First-principles data

formula; space group; case; method; remark; calculated band gap [eV]; experimental value
Sn₄CdS₅; I4; -; GGA-PBEsol; doubtful: the gap is so narrow that the bands may be crossed or inverted; 0.10; -
hexagonal-diamond Ge; P63/mmc; -; HSE06 hybrid DFT; -; 0.32; -
TeP₂O₆F₂; P-3; biaxially strained by -0.5% in the (0001) plane; mTASK; -; 5.19; -
2H-SnS₂; -; under uniaxial strain of +2.4% in the [11-20] direction, other dimensions fixed; PBEsol+D3(BJ); -; 1.13; unstrained SnS2 (P-3m1): band gap 2.28 eV (single crystal, 300 K, indirect, XPS and IPES)
PbSnGe₄S₂Te₄; Cm; biaxially strained by +3% in the (001) plane; optB88-vdW; -; 0.38; -
W₄VTa₃; Cmmm; -; HSE06 hybrid DFT; -; 0.00; -
TaFeO₄; F222; -; HSE06 hybrid DFT; -; 3.55; -
BaAuNaTeSe; P2; -1.6% uniaxial deformation along [010]; GGA-PBEsol; -; 1.82; -
Al₄InBAs₆; P3m1; -; HSEsol+SOC; doubtful: so small a gap may close between the k-points; 0.06; -
ordered Cd₀.₈Zn₀.₂S; I-4m2; -; rev-vdW-DF2; -; 1.01; -
ordered Mo₀.₇₅W₀.₂₅; Pm-3n; -; WC; -; 0.00; -
Zn₂SbBr; I-42d; -; RS-DDH; -; 1.83; -
ZnMgK₂F₆; Fm-3m; -; DFT-LDA; -; 5.45; -
AlInCu₂TeSe₃; P1; -; WC; -; 0.22; -
Na₆OSI₂; Fm-3m; -; PBEsol+D3(BJ); -; 2.63; -
CaSbO2Cl; P21/m; -; HSE06 hybrid DFT; -; 4.40; -